With r²SCAN, we obtain for the (101) Pd4Li3Sb surface in I4/mmm, #139 a surface energy of 1.1 J/m².
With r2SCAN+rVV10, we obtain for Zn2CaTe3 in Cc, #9 a lattice thermal conductivity along a at 300 K by the Boltzmann equation in r2SCAN of 0.81 W/(m K), a lattice thermal conductivity along b at 300 K by the Boltzmann equation in r2SCAN of 0.90 W/(m K), a lattice thermal conductivity along c at 300 K by the Boltzmann equation in r2SCAN of 0.77 W/(m K), a free path beyond which half of the heat is carried at 300 K by the Boltzmann equation in r2SCAN of 4.6 nm, a mean lattice thermal conductivity with one isotope of each element at 300 K by the Boltzmann equation in r2SCAN of 0.82 W/(m K) and a share of the heat-carrying phonons' scattering that is by four-phonon collisions at 300 K by the Boltzmann equation in r2SCAN of 18.0 %.
Calculations on ZnSrB2O5 in C2, #5 with r²SCAN yield a lattice thermal conductivity along a at 300 K by the Boltzmann equation in r2SCAN of 4.12 W/(m K), a lattice thermal conductivity along b at 300 K by the Boltzmann equation in r2SCAN of 2.69 W/(m K), a lattice thermal conductivity along c at 300 K by the Boltzmann equation in r2SCAN of 2.14 W/(m K), a free path beyond which half of the heat is carried at 300 K by the Boltzmann equation in r2SCAN of 22.5 nm, a mean lattice thermal conductivity with one isotope of each element at 300 K by the Boltzmann equation in r2SCAN of 2.99 W/(m K) and a share of the heat-carrying phonons' scattering that is by four-phonon collisions at 300 K by the Boltzmann equation in r2SCAN of 17.6 %.
With r²SCAN, we obtain for NiCo3Si8 in Pm-3m, #221 a ratio of the second-greatest to the greatest of the three principal plasma energies of 1, a share of sunlight that a flat surface absorbs of 45 %, a transmittance of daylight through a film 10 nm thick of 52 %, a plasmonic quality −ε1/ε2 at 350 nm of 0.00, a reflectance at 350 nm of 43 % and a contrast of the reflectance between polarisations at 350 nm of 0 points.
Calculations on PtGe2 in Pnnm, #58 (wavelength: 633, thickness: 10) with r2SCAN, from the optical spectrum yield a plasma energy of the free electrons of 4.27 eV.
Calculations on Bi3ScSe6 in R-3 with r2SCAN+rVV10 yield a volume of 30 Å³ per atom.
With r²SCAN, we obtain for the (111) SnIn6Mg2 surface in P-1, #2 a surface energy of 0.4 J/m².
Calculations on Ni5Ge3 in C2/c, #15 with r²SCAN yield a density of 8.77 g/cm³, an energy above competing phases of -3 meV/atom, a cohesive energy of 4.63 eV/atom and a states at Fermi level of 0.56 per eV per atom.
Calculations on Lu2MnS4 in Fd-3m with r²SCAN yield a density of 5.47 g/cm³, an energy above competing phases of -5 meV/atom and a cohesive energy of 5.37 eV/atom. As measured, it has a density of 5.44 g/cm³ (spinel).
Calculations on Sn2Rb2O3 in Pnma, #62 with r2SCAN+rVV10 yield a bulk modulus of 16 GPa.
With r2SCAN+U, we obtain for ZrVO4 in C2/c a volume of 10 Å³ per atom.
Calculations on AgAl3As2Te2 in P-4m2 with HSE yield a net moment of 0.0 μB per atom.
With r²SCAN, we obtain for the (30-32) InAuMg surface in P-62m, #189 a work function of 4.0 eV.
Calculations on the (001) ThLa4Sb5 surface in I4/m, #87 with GGA-PBEsol yield a surface energy of 0.6 J/m².
Calculations on Ti4SiN2 in Cmcm, #63 with r²SCAN yield a width of the hyperbolic range of photon energy of 0.00 eV, a chroma C* of 8, a lightness L* of 77, a redness a* of 1, a yellowness b* of 8 and a least plasma energy over polarisations of 2.07 eV.
With r2SCAN, from the Fermi surface, we obtain for Ti2TaGe2 in P4/mbm a mean plasma frequency of 3.34 eV.